Calculated properties

Hf2TiTe3H6 (space group Cm, monoclinic) | MS-PBEl | enthalpy of formation -0.4 eV atom⁻¹